Relaxed structures from a DFT study of one Cd atom on free-standing monolayer 1H-WSe2 with a vacancy of one W and all its six Se neighbours

They can include metastable forms and reference structures, such as a clean host or a free molecule. Learned potentials proposed many of the starting structures, and made any amorphous part.

A slab (CdSe48W26), relaxed in r2SCAN+rVV10:
75
Lattice="14.8463 8.5715 0 -14.8463 8.5715 0 0 0 17" pbc="T T F"
Se 1.608 4.65 6.844
Se -1.601 4.663 6.837
Se 4.899 4.702 6.849
Se -8.247 4.766 6.842
Se 8.246 4.762 6.842
Se -10.016 7.64 6.844
Se -6.613 7.613 6.843
Se -3.282 7.611 6.845
Se 0.003 7.619 6.842
Se 3.286 7.611 6.843
Se 6.613 7.609 6.846
Se 10.006 7.629 6.833
Se -8.325 10.464 6.849
Se -4.95 10.495 6.846
Se 4.949 10.496 6.845
Se -3.238 13.424 6.833
Se 3.238 13.426 6.837
Se 3.016 1.742 6.86
Se -4.9 4.705 6.85
Se 11.819 10.31 6.874
Se -1.619 10.547 6.854
Se 1.624 10.548 6.851
Se 8.323 10.468 6.854
Se -0.009 13.654 6.874
Cd 0.004 0.002 8.5
W -4.818 2.786 8.5
W -1.384 2.803 8.5
W 1.382 2.773 8.5
W 4.825 2.787 8.5
W -9.925 5.738 8.5
W -6.579 5.695 8.5
W -3.262 5.676 8.5
W 0.006 5.68 8.5
W 3.263 5.68 8.5
W 6.575 5.687 8.5
W 9.926 5.732 8.5
W 11.726 8.343 8.5
W -11.755 8.382 8.5
W -8.297 8.558 8.5
W -4.948 8.572 8.5
W -1.637 8.598 8.5
W 1.642 8.599 8.5
W 4.949 8.573 8.5
W 8.301 8.558 8.5
W -6.634 11.423 8.5
W 6.627 11.428 8.5
W -3.285 11.482 8.5
W 3.284 11.481 8.5
W 0.003 11.579 8.5
W 1.736 14.544 8.5
W -1.76 14.555 8.5
Se 3.017 1.742 10.14
Se -4.9 4.705 10.15
Se 11.819 10.31 10.127
Se -1.619 10.547 10.146
Se 1.625 10.548 10.15
Se 8.323 10.468 10.146
Se -0.009 13.653 10.126
Se 1.608 4.65 10.156
Se -1.601 4.663 10.163
Se 4.899 4.702 10.151
Se -8.247 4.766 10.158
Se 8.246 4.762 10.157
Se -10.016 7.64 10.156
Se -6.613 7.613 10.157
Se -3.282 7.611 10.155
Se 0.003 7.619 10.158
Se 3.286 7.611 10.157
Se 6.613 7.609 10.154
Se 10.006 7.629 10.167
Se -8.325 10.464 10.151
Se -4.95 10.495 10.154
Se 4.949 10.496 10.155
Se -3.238 13.424 10.167
Se 3.238 13.426 10.163

A slab (Se48W26), relaxed in r2SCAN+rVV10:
74
Lattice="14.8463 8.5715 0 -14.8463 8.5715 0 0 0 17" pbc="T T F"
Se -8.184 4.733 6.841
Se -1.579 4.713 6.809
Se 1.623 4.716 6.812
Se -9.917 7.586 6.799
Se -6.57 7.594 6.843
Se -3.256 7.62 6.842
Se 3.304 7.619 6.841
Se 6.618 7.593 6.841
Se 9.969 7.588 6.808
Se 0.023 7.652 6.843
Se -4.939 10.481 6.843
Se 4.987 10.479 6.842
Se -6.614 13.306 6.841
Se -3.275 13.388 6.802
Se 3.325 13.387 6.807
Se -4.856 4.682 6.854
Se 4.902 4.677 6.857
Se -11.862 10.269 6.911
Se 11.901 10.267 6.914
Se -8.316 10.444 6.85
Se 8.364 10.445 6.853
Se -1.598 10.569 6.853
Se 1.642 10.568 6.856
Se 0.03 13.739 6.918
W -4.782 2.762 8.5
W -1.338 2.926 8.499
W 1.389 2.924 8.499
W -9.857 5.706 8.5
W -6.527 5.677 8.501
W -3.229 5.691 8.5
W 0.021 5.713 8.5
W 3.274 5.69 8.5
W 6.575 5.677 8.5
W -11.576 8.244 8.5
W 11.637 8.251 8.499
W -8.253 8.536 8.5
W 8.3 8.534 8.5
W -4.921 8.565 8.501
W -1.622 8.621 8.5
W 1.67 8.619 8.5
W 4.969 8.563 8.501
W -10.016 11.323 8.5
W -6.624 11.398 8.5
W 6.67 11.398 8.501
W -3.282 11.472 8.5
W 3.332 11.471 8.5
W 0.019 11.599 8.5
W -4.937 14.275 8.5
W -1.869 14.493 8.5
W 1.918 14.495 8.5
Se -4.855 4.681 10.147
Se 4.902 4.677 10.143
Se -11.863 10.269 10.088
Se 11.902 10.266 10.085
Se 8.365 10.445 10.148
Se -1.598 10.569 10.148
Se 1.642 10.568 10.144
Se 0.03 13.739 10.081
Se -8.184 4.734 10.161
Se -1.579 4.713 10.19
Se 1.623 4.715 10.188
Se -9.917 7.586 10.201
Se -6.57 7.594 10.159
Se -3.256 7.62 10.159
Se 3.304 7.618 10.16
Se 6.618 7.593 10.16
Se 9.97 7.588 10.192
Se 0.023 7.652 10.157
Se -8.316 10.444 10.15
Se -4.939 10.481 10.158
Se 4.986 10.479 10.159
Se -6.614 13.307 10.16
Se -3.274 13.388 10.198
Se 3.324 13.387 10.193
